According to SCAN, Hf1 Ti2 (P6̄m2) has a calculated bandgap of 0.0 eV.

According to SCAN+rVV10, Ca2 H8 Pd1 Pt1 (C2/m) has a formation energy per atom of -0.5 eV/atom.

At the DFT (PBEsol) level, Al1 Mo3 Nb2 (R3̄m) (remark: doubtful) shows a polarization-averaged intraband plasma energy of 4.215 eV and a ħω_p,c of 3.862 eV.

At the DFT (PBEsol) level, I2 Rb1 (C2/m) (on the lattice of CsI2) shows an average ε_∞ of 4.210 and an orientationally averaged refractive index in the long-wavelength limit of 2.052.

At the DFT (PBEsol) level, Pb2MgSSe2 (Imm2) (remark: without LO-TO splitting) shows a highest phonon wavenumber at q = 0 (without LO–TO splitting) of 218 cm-1.

According to DFT (r2SCAN), iron diarsenide (I4/mcm) has a lowest q = 0 optical phonon frequency ν_opt (minus sign if imaginary) of 110.9 cm-1.

At the PET-OMAD-S (machine-learned potential) level, ordered Si₀.₅Sn₀.₅ (P6̄m2) (at 3 GPa) shows a mean atomic volume of 26 Å³ per atom.

According to hybrid DFT (HSE06), In2 O3 S3 Si2 (P1) has a longest Si–neighbour distance in the first coordination sphere of 1.646 Å.